Simulation summary

## Na3GdBr6 (R3), uniaxial strain ε = -0.75% along [0001]
HSEsol results
maximum atom-resolved spin moment: 6.870 μ_B